Computed values

Q: What does transition-state theory on rev-vdW-DF2//r²SCAN+rVV10 give for HfCl4 adsorbed on a full inhibitor layer of CF3COOH (bound by CF3COOH + OH* → C2O2F3* + H2O; 3.4 per nm²), less one molecule per cell, on amorphous SiO2 surface with an OH density of 4.1 nm⁻² (1.45 nm² cell) (remark: not checked against measurements; one patch of a glass that a learned potential made; the slab has a lower form; with estimated vibrations)?
A: The Arrhenius Ea for molecular desorption at 250 °C is 0.62 eV, the log10 of the rate coefficient for molecular desorption in s⁻¹ at 150 °C is 10.4, the log10 of the rate coefficient for molecular desorption in s⁻¹ at 250 °C is 11.8 and the log10 of the rate coefficient for molecular desorption in s⁻¹ at 350 °C is 12.8.

Q: What does transition-state theory on ωB97M-V//r²SCAN+rVV10 give for bis(ethylcyclopentadienyl)ruthenium adsorbed on a full inhibitor layer of butylamine (bound by BuNH2 → C4H11N*; 1.7 per nm²) on a-Si3N4 surface bearing 4.3 NH2 groups and 4.3 NH groups per nm² (1.16 nm² cell) (remark: not checked against measurements; one patch of a glass that a learned potential made; the reference layer relaxed to a lower form; the slab has a lower form; with estimated vibrations)?
A: The Arrhenius Ea for molecular desorption at 250 °C is 1.18 eV, the log10 of the rate coefficient for molecular desorption in s⁻¹ at 150 °C is 4.2, the log10 of the rate coefficient for molecular desorption in s⁻¹ at 250 °C is 6.9 and the log10 of the rate coefficient for molecular desorption in s⁻¹ at 350 °C is 8.7.

Q: What does transition-state theory on r²SCAN+rVV10 give for MoO2Cl2 adsorbed on a full inhibitor layer of aniline (bound by aniline → C6H6N* + ½ H2; 4.5 per nm²), less one molecule per cell, on TiN(100) (clean surface) (1.78 nm² cell) (remark: not checked against measurements; with estimated vibrations)?
A: The Arrhenius Ea for molecular desorption at 400 °C is 3.89 eV, the log10 of the desorption prefactor of the molecularly adsorbed species in s⁻¹ at 400 °C is 19.1, the log10 of the rate coefficient for molecular desorption in s⁻¹ at 250 °C is -18.4, the log10 of the rate coefficient for molecular desorption in s⁻¹ at 400 °C is -10.0 and the log10 of the rate coefficient for molecular desorption in s⁻¹ at 550 °C is -4.7.

Q: What does transition-state theory on HSE06-D3(BJ)//r²SCAN+rVV10 give for Mo(CO)6 adsorbed on a full inhibitor layer of ethanethiol (bound by EtSH + OH* → C2H5S* + H2O; 4.5 per nm²) on amorphous Al2O3 surface with an OH density of 7.2 nm⁻² (1.11 nm² cell) (remark: not checked against measurements; one patch of a glass that a learned potential made; the slab has a lower form; with estimated vibrations)?
A: The Arrhenius Ea for molecular desorption at 250 °C is 0.43 eV, the log10 of the rate coefficient for molecular desorption in s⁻¹ at 150 °C is 11.3, the log10 of the rate coefficient for molecular desorption in s⁻¹ at 250 °C is 12.3 and the log10 of the rate coefficient for molecular desorption in s⁻¹ at 350 °C is 12.9.